Computed values

- La8Zn (I4/mmm, No. 139): vdW-DF (remark: doubtful: it includes the strain energy of another functional's geometry) formation energy 0.0 eV per atom
- Pb3SSe2 (C2/c, No. 15): SCAN+rVV10 (remark: doubtful: it includes the strain energy of another functional's geometry) formation energy -0.6 eV per atom
- SrNi4Cu8 (I4/mmm, No. 139): PET-OMat-S (machine-learned potential) formation energy 0.0 eV per atom
- ordered Al1.5InGa0.5NAs2 (Cm, No. 8): PET-OMAD-S (machine-learned potential) formation energy -0.2 eV per atom
- HfP2O6Cl2 (P-3m1, No. 164): rev-vdW-DF2 formation energy -2.5 eV per atom
- Hf4Cu4Ge2Si2BiSb3 (Fmm2, No. 42): r2SCAN+SOC (remark: doubtful: it includes the strain energy of another functional's geometry) formation energy -0.3 eV per atom
- BaSrBi2Cu2S6 (Amm2): PET-OMat-S (machine-learned potential) formation energy -0.9 eV per atom
- Y3Bi2S (P-3m1): r2SCAN meta-GGA formation energy -1.5 eV per atom
- ordered Mo0.25W0.75Pt2 (Immm, No. 71): DFT (PBEsol) formation energy -0.2 eV per atom
- Ru7Rh2Ni (P3m1, No. 156): DFT-LDA (remark: doubtful: it includes the strain energy of another functional's geometry) formation energy 0.0 eV per atom
- TaTiNi10 (C2/m, No. 12): SOGGA formation energy -0.3 eV per atom
- Sc6As4SeS (C2): PET-OMat-S (machine-learned potential) formation energy -1.5 eV per atom
- LuCu2Si2 (I4/mmm, No. 139): r2SCAN-L (remark: doubtful: it includes the strain energy of another functional's geometry) formation energy -0.5 eV per atom
- ordered SrTe0.75Se1.25 (P1, No. 1): rev-vdW-DF2 (remark: doubtful: it includes the strain energy of another functional's geometry) formation energy -1.3 eV per atom
- Li2IrI6 (P-31m): vdW-DF2 formation energy -1.0 eV per atom
- Nb4V2C3 (P31m, No. 157): MACE-MPA-0 (machine-learned potential) formation energy -0.5 eV per atom